DFT results

* wurtzite GaN (P63mc), Be on Ga's site next to Mn on Ga's site, charge +1, spin 1, about Cs symmetry: DD-PBE0 on HSE06 geometries N↑ − N↓ summed over all Be atoms 0.01 electrons, N↑ − N↓ summed over all Ga atoms 0.10 electrons, N↑ − N↓ summed over all Mn atoms 2.06 electrons, N↑ − N↓ summed over all N atoms -0.16 electrons